## (101) surface of α-cristobalite SiO2 with 4.9 Q³ silanols per nm², reaction Zr-O-H* + LaCp3 → Zr-O-La(C5H5)2* + CpH (next cycle's ligand exchange; following O-H* + ZrCl4 → O-ZrCl3* + HCl and then O-ZrCl3* + H2O → O-ZrCl2(OH)* + HCl and then O-ZrCl2(OH)* + H2O → O-ZrCl(OH)2* + HCl and then O-ZrCl(OH)2* + H2O → O-Zr(OH)3* + HCl; the grafted Zr is bonded to one O and one OH of the surface), 1.63 nm² cell
rev-vdW-DF2//r2SCAN+rVV10 results
remark: not checked against measurements
E_ads before reaction (negative = bound): -1.32 eV
E(separated products) − E(separated reactants): -0.53 eV
energy of reaction ΔEr at the most favourable site studied (reactants and products both separated): -0.83 eV
ΔE (separated reactants → adsorbed products, before desorption): -1.32 eV
volatile by-product desorption energy: 0.79 eV

## SH/H-terminated Ge(100)-(2×1), one of each per dimer, with all SH groups on the same side of the dimer row, reaction S-H* + Ti(NMe2)4 → S-Ti(NMe2)3* + HNMe2 (first ligand exchange), 1.28 nm² cell
HSE06-D3(BJ)//r2SCAN+rVV10 results
remark: not checked against measurements
reactant adsorption energy (negative if bound): -0.84 eV
energy of reaction between isolated reactants and isolated products: -0.98 eV
energy of reaction from isolated reactants to isolated products, at the best site identified: -1.29 eV
reaction energy ΔE, separated reactants → adsorbed products (before desorption): -1.46 eV
energy of desorption of the gaseous product: 0.48 eV

## H:Si(100)-2×1 with both atoms of every dimer singly terminated, reaction Si-H* + Ge(OEt)4 → Si-Ge(OEt)3* + EtOH (ligand exchange on a hydrogen-ended surface), 1.18 nm² cell
HSE06-D3(BJ)//r2SCAN+rVV10 results
remark: not checked against measurements
E_ads before reaction (negative = bound): -0.70 eV
E(separated products) − E(separated reactants): -0.63 eV
energy of reaction ΔEr at the most favourable site studied (reactants and products both separated): -0.77 eV
ΔE (separated reactants → adsorbed products, before desorption): -1.19 eV
volatile by-product desorption energy: 0.56 eV